[r2SCAN meta-GGA] ZrGeO4, (001)-oriented film, with a thickness of about 10 Å: calculated E_gap = 4.49 eV
[MACE-MPA-0 (machine-learned potential)] (110) B2 IrAl surface, 4.2-Å-thick slab: specific surface energy = 2.13 J/m²
[r2SCAN meta-GGA] Ca4Bi2O [I4/mmm], (100) surface, 4.7 Å film: specific surface energy = 0.75 J/m²
[r2SCAN meta-GGA] SrAlGeH [P3m1]: average volume per atom = 19.4 Å3/atom
[HSE06@PBE] (110) chalcopyrite CdGeP2 surface [I-42d], 4.0-Å-thick slab: calculated direct band gap = 1.885 eV; vs observed: bulk CdGeP2 (chalcopyrite, I-42d): band gap = 1.72 eV
[DFT-LDA] ordered Sn0.75Ge0.25O2 [Immm], Ga substituting for Sn (site 2 of 2), 1 of 6 replaced: calculated maximum bandgap in the neighbourhood of the Fermi energy = 1.400 eV, calculated occupied-unoccupied gap = 0.000 eV
[LAK] ordered Ta0.5Nb0.5MoAl6 [Pmmm]: electronic density of states near the Fermi level (within about 0.4 eV) = 0.356 states/eV per atom
[PBE0@PBE] beta-Ga2Se3 [Cc], (010) surface, 17.5 Å film: calculated E_gap = 2.88 eV; vs observed: bulk Ga2Se3 (β, Cc): band gap = 2.04 eV (77 K, indirect, electroabsorption)
[DFT (PBE)] Ni6GaSn [P-6m2], neutral missing Ni atom (site 2 of 2), cell size N_atoms = 24: electronic density of states near the Fermi level (within about 0.4 eV) = 0.884 states/eV per atom
[PBE+D3(BJ)] TaSn2S5Se [Cm]: mean interlayer d-spacing = 5.814 Å
[r2SCAN meta-GGA] YBiGa2O6 [R3]: hole conductivity effective mass (directional harmonic mean) = 1.911 mₑ
[DFT (PBEsol)] (110) vacancy-ordered double perovskite Cs2WCl6 surface [Fm-3m], 3.6-Å-thick slab: calculated E_gap = 0.00 eV